{"compound": "SbS₂", "space_group": "C2/m, monoclinic", "method": "r²SCAN and r²SCAN+rVV10", "clamped-ion dielectric permittivity ε(∞)": 10.7, "refractive index (RI)": 3.27, "birefringence": 0.936, "below-bandgap Fresnel reflectance": 0.282, "electronic polarizability αe [Å³ per formula unit]": 13.1, "max. polar LO freq. [cm⁻¹]": 344}
{"compound": "BaCaMgP₂", "space_group": "Cmc2₁, orthorhombic", "method": "DFT-HSE06", "clamped-ion dielectric permittivity ε(∞)": 7.23, "refractive index (RI)": 2.69, "birefringence": 0.030, "below-bandgap Fresnel reflectance": 0.210, "electronic polarizability αe [Å³ per formula unit]": 21.1}